Calculated properties

With TASK, we obtain for W replacing Zn, plus added H, near the interface of an amorphous HfO2 layer on amorphous InGaZn4O7 (2.7 Å into the a-InGaZn4O7 from interface 1) (remark: one site in one model; a metastable level in HSE06; the glass itself may hold the carrier; includes a wider rearrangement of the stack; not checked against measurements) a Fermi level above the amorphous InGaZn4O7 VBM at which charge states +3 and +2 have equal formation energy of 1.85 eV.
With HSE, we obtain for N on O's site near the interface of amorphous Al2O3 on amorphous InGaZn4O7 (6.4 Å into the amorphous InGaZn4O7 from interface 1, at a site bonded to 1 Ga + 1 In + 2 Zn) (remark: one site in one model; a metastable level; a nearby site is lower; a lower state of another sort isn't counted; includes a wider rearrangement of the stack; not converged with the cell's size; this method missed its lab check) a Fermi level above the amorphous InGaZn4O7 VBM at which charge states +5 and +3 have equal formation energy of 1.40 eV.